First-principles data

Calculations on Nd on Ba's site in Ba2Ge [Pnma] (site 4c at 0.15 0.25 0.58, in the growth that favours it most) with r²SCAN with HSE06 band edges (remark: further charges may be stable) yield an E_form (E_F at midgap) of -0.10 eV. Calculations on a substitutional Li impurity at the Cd site (Li_Cd) in ZnCdHg₂S₄ [I4̄2m] (defect formation energy minimized over growth conditions) with r²SCAN with HSE06 band edges yield an E_form (E_F at midgap) of 0.32 eV.